Computed values

We ran r2SCAN meta-GGA on an O atom (bonded to 4 In and 1 Zn; 2.58 Å from the defect) at an O vacancy (charge 0; the missing O was bonded to 2 In and 1 Ga; nearest metals Ga at 1.5 Å, In at 1.8 Å, In at 2.4 Å, Zn at 3.2 Å and Zn at 3.2 Å) in a-InGaZnO₄ obtained at a quenching rate of 3 K ps⁻¹ (remark: not checked against measurements; a learned potential made the glass; with the core hole its sign may differ) and found that its initial-state O 1s binding-energy shift (relative to its element's mean in the defect-free film) is 0.14 eV and its initial-state O 1s binding-energy shift (relative to the same atom without the defect) is 0.12 eV.